DFT (LDA) gives the Va(Zr)^0 defect in a sheet of zirconium(IV) sulfide (under -0.75% of biaxial strain in its plane, 36-atom cell) (remark: doubtful: the moment doesn't fit the electron count, so bands are partly filled on this k-mesh) a total spin moment per cell of 3 μ_B and a largest on-site spin moment of 0.460 μ_B.
revPBE gives the Co(Li) defect in inverse perovskite lithium barium fluoride (1 in 8) a total spin moment per cell of 2 μ_B and a largest on-site spin moment of 1.853 μ_B.
rSCAN predicts that the Ni(Li) defect in B1 lithium hydride (12.5% Ni) has a total spin moment per cell of 0.999 μ_B and a largest on-site spin moment of 0.725 μ_B.
DFT-PBEsol gives the Cd(Al) defect in ordered In0.5Ga0.5AlO3 (P-3m1) (1 in 8) a total spin moment per cell of 0.999 μ_B and a largest on-site spin moment of 0.216 μ_B.